According to DFT (LDA), RhPS [P2_13] has a cell volume per atom of 14.5 Å^3/atom.
According to PET-OMAD-S (machine-learned potential), Mg2SeTe [P3m1] (under 3 GPa) has a cell volume per atom of 27.7 Å^3/atom.
At the mBEEF level, BaCaCd2Ag2 [P-3m1] shows a cell volume per atom of 28.8 Å^3/atom.
According to PET-OMat-S (machine-learned potential), Li3SH [Pm-3m] has a cell volume per atom of 11.0 Å^3/atom.
At the r2SCAN+SOC level, Hg2Zn3SSe4 [R3m] (+3.6% biaxial strain in the (11-20) plane) shows a cell volume per atom of 25.6 Å^3/atom.
At the SG4 level, Mg5ZnTe6 [P-31m] (-1% uniaxial strain parallel to [0001]) shows a cell volume per atom of 24.9 Å^3/atom.
At the r2SCAN+D3(BJ)-ATM level, ZrRhAs [F-43m] shows a cell volume per atom of 18.5 Å^3/atom.
According to DFT-PBEsol, Ca3STe2 [P-3m1] has a cell volume per atom of 27.9 Å^3/atom.
At the mBEEF level, Sn3Ge2Si [I-4m2] shows a cell volume per atom of 28.2 Å^3/atom.
At the DFT-PBEsol level, NiAu3 [P4/mmm] (-4.5% biaxial strain in the (001) plane) shows a cell volume per atom of 15.1 Å^3/atom.
At the optPBE-vdW level, RbSnInBr6 [P312] shows a cell volume per atom of 38.9 Å^3/atom.
According to r2SCAN-L, CrCo3 [Pm-3m] has a cell volume per atom of 10.3 Å^3/atom.
At the DFT-PBEsol level, Li2Al2SSe3 [C2] shows a cell volume per atom of 22.0 Å^3/atom.
According to WC, tetranickel nitride [Pm-3m] (+2.4% biaxial strain parallel to (001)) has a cell volume per atom of 10.4 Å^3/atom.
At the DFT-PBEsol level, W2TiSiC4 [P3m1] (+2% biaxial strain parallel to (0001)) shows a cell volume per atom of 12.3 Å^3/atom.
At the DFT-HSE06 level, bismuth oxytelluride [I4/mmm] (+0.8% biaxial strain parallel to (110)) shows a cell volume per atom of 20.3 Å^3/atom.
According to DFT-r2SCAN, SnSi7 [P3m1] (+1.2% biaxial strain parallel to (0001)) has a cell volume per atom of 22.2 Å^3/atom.
According to DFT-r2SCAN, Ta3Cu [Cmmm] has a cell volume per atom of 16.5 Å^3/atom.
According to DFT-HSE06, Cr2InB2 [Cmmm] (+1.5% uniaxial strain parallel to [010]) has a cell volume per atom of 10.6 Å^3/atom.
According to DFT-PBEsol, ZrNbRu2 [Fm-3m] has a cell volume per atom of 16.1 Å^3/atom.
According to OFR2, Nb5Ru [P4/mmm] has a cell volume per atom of 16.9 Å^3/atom.
At the SCAN level, Ti4WRu3 [I4/mmm] shows a cell volume per atom of 14.6 Å^3/atom.
According to DFT-r2SCAN, Ru2Al3 [I4/mmm] has a cell volume per atom of 13.5 Å^3/atom.
At the DFT-HSE06 level, cubic double perovskite strontium aluminum tantalate (+2.4% uniaxial strain parallel to [001]) shows a cell volume per atom of 11.9 Å^3/atom.